At the HISS + one-dimensional multiphonon theory with HSE06 coupling level, an As-for-Hf substitution in monoclinic HfO₂ (M_tot = 0 μ_B at q = +1, M_tot = 1 μ_B at q = 0) (remark: one charge is never the lowest (negative U); from an extrapolated curve; other routes probably dominate; depends on where the coupling is taken; such values missed their lab check badly, and real capture can be far faster) shows an electron-capture cross section of the +1 charge state at 300 K, direct multiphonon process of 8.1e-16 cm².

According to r2SCAN + one-dimensional multiphonon theory with HSE06 coupling, a Pt-for-Ga substitution in monoclinic InGaZnO₄ (space group No. 10) (ordered cations, spin moment of 1 μB in the +2 charge state and 0 μB in the +1 charge state) (remark: one charge would lose its carrier to a band; such values missed their lab check badly, and real capture can be far faster) has a direct nonradiative multiphonon hole capture cross section at T = 300 K, initial charge state +1 of 8.8e-24 cm².

At the HISS + one-dimensional multiphonon theory with HSE06 coupling level, the Sc–vacancy complex (Sc(Ga)–V(N)) in alpha-GaN (M_tot = 0 μ_B at q = +1, M_tot = 1 μ_B at q = 0) (remark: from an extrapolated curve; other routes probably dominate; such values missed their lab check badly, and real capture can be far faster) shows an electron-capture cross section of the +1 charge state at 300 K, direct multiphonon process of 1.7e-16 cm².

At the r2SCAN + one-dimensional multiphonon theory with HSE06 coupling level, an Os-for-Si substitution in beta-Si₃N₄ (M_tot = 1 μ_B at q = +1, M_tot = 0 μ_B at q = 0) (remark: such values missed their lab check badly, and real capture can be far faster) shows a direct nonradiative multiphonon hole capture cross section at T = 300 K, initial charge state 0 of 3.6e-19 cm².

According to HISS + one-dimensional multiphonon theory with HSE06 coupling, a Be-for-C substitution in 4H-SiC (k configuration on the C sublattice, M(q = +3) = 1 μ_B, M(q = +2) = 0 μ_B) (remark: it has rearranged away from the named sites; a lower electronic state was found; from an extrapolated curve; other routes probably dominate; such values missed their lab check badly, and real capture can be far faster) has an electron-capture cross section of the +3 charge state at 300 K, direct multiphonon process of 1.9e-20 cm².

According to r2SCAN + one-dimensional multiphonon theory with HSE06 coupling, an interstitial Nb atom in diamond cubic Si (M_tot = 3 μ_B at q = +2, M_tot = 2 μ_B at q = +1) (remark: such values missed their lab check badly, and real capture can be far faster) has a direct nonradiative multiphonon hole capture cross section at T = 300 K, initial charge state +1 of 5.4e-18 cm².